RbNiO2 (Ima2) | r²SCAN+U | formation energy from the elements: -1.2 eV per atom
trigonal VReCl6 (P-31m, no. 162) | r²SCAN+U | formation energy from the elements: -1.1 eV per atom
cubic chromium sulfide chloride (F-43m, no. 216) | r²SCAN+rVV10 | formation energy from the elements: -1.3 eV per atom
orthorhombic K2Be2GeSe (Imm2, no. 44) | r²SCAN+rVV10 | formation energy from the elements: -0.4 eV per atom
triclinic La2MnFeO6 (P-1, no. 2) | r²SCAN+U | formation energy from the elements: -2.9 eV per atom
orthorhombic BaSn (Cmcm, no. 63) | PBE | formation energy from the elements: -0.7 eV per atom
orthorhombic CrSb3O6 (Ima2, no. 46) | r²SCAN+U | formation energy from the elements: -1.6 eV per atom
rhombohedral CaLa3CuBi4 (R3m, no. 160) | PBE | formation energy from the elements: -0.9 eV per atom
tetragonal YBi2O4I (P4/mmm, no. 123) | r²SCAN | formation energy from the elements: -2.1 eV per atom
monoclinic ThI3F (C2/m, no. 12) | r²SCAN+rVV10 | formation energy from the elements: -2.2 eV per atom
hexagonal TiNiAs (P-62m, no. 189) | r²SCAN | formation energy from the elements: -0.8 eV per atom
orthorhombic lithium metaborate (Pca2_1, no. 29) | r²SCAN | formation energy from the elements: -2.6 eV per atom [observed: LiBO2 (P21/c): formation enthalpy = -1019.2 kJ/mol, or -2.6409 eV/atom (298.15 K)]
tetragonal Sc2IrC2 (I4/mmm, no. 139) | r²SCAN | formation energy from the elements: -0.5 eV per atom
triclinic C6H3N2Cl (P1, no. 1) | r²SCAN+D4 | formation energy from the elements: 0.2 eV per atom
Sr2Mn2CuSb4 (P4mm) | r²SCAN | formation energy from the elements: -0.6 eV per atom
hexagonal LaPtBe (P6_3/mmc, no. 194) | r²SCAN | formation energy from the elements: -0.8 eV per atom
monoclinic NaCo3CrS5 (Cm, no. 8) | r²SCAN | formation energy from the elements: -0.8 eV per atom
rhombohedral Sm2Co9Ga8 (R-3m, no. 166) | r²SCAN | formation energy from the elements: -0.3 eV per atom
orthorhombic Ge2VO6 (Pmn2_1, no. 31) | r²SCAN+U | formation energy from the elements: -2.1 eV per atom
cubic Fe7RhN2 (Fm-3m, no. 225) | r²SCAN | formation energy from the elements: -0.1 eV per atom
rhombohedral lutetium scandate (R-3, no. 148) | r²SCAN | formation energy from the elements: -3.8 eV per atom
rhombohedral ZnFeInO4 (R3m, no. 160) | r²SCAN+U | formation energy from the elements: -1.8 eV per atom
defect chalcopyrite zinc indium selenide | PBE | formation energy from the elements: -0.6 eV per atom
trigonal BaPb2Cl6 (P3, no. 143) | r²SCAN+rVV10 | formation energy from the elements: -2.0 eV per atom